Computed values

## rutile NbO2 (space group P42/mnm)
r²SCAN results
mass density: 5.87 g/cc
atomization energy per atom: 6.78 eV atom⁻¹
DOS at the Fermi level: 0.48 per eV per atom
experiment: density 5.9 g/cm³ (rutile type); NbO2 (tetragonal, I41/a): cohesive energy 6.9272 eV per atom (0 K)